First-principles data

NaSi2BO6 (I-4)
functional: DFT-HSE06
calculated band gap: 7.5 eV

K4PdP2S8 (P-1)
functional: G0W0 with spin-orbit coupling
calculated band gap: 3.5 eV

LiYCdTe3 (R3m)
functional: DFT-HSE06
calculated band gap: 1.5 eV

CuInSe2 (copper indium diselenide) (P41212)
functional: DFT-HSE06
calculated band gap: 0.8 eV
experimental value: CuInSe2 (I-42d): band gap 1.04 eV (298 K)